First-principles data

compound & system & method & remark & work function (WF) of the surface with the adsorbed species [eV] \\
\hline
uncovered (111) face of copper & adsorbed product of the step SiH3* → SiH2* + H* (earlier: SiH4 dissociates at its bond to H), coverage 1.14 per nm² & r²SCAN on r²SCAN+rVV10 geometries & the product may have lower forms & 4.70 \\
uncovered (111) face of palladium & adsorbed product of the step Ti(NMe2)4 → Ti(NMe2)3* + NMe2*, coverage 0.95 per nm² & r²SCAN on r²SCAN+rVV10 geometries & the product may have lower forms & 3.34 \\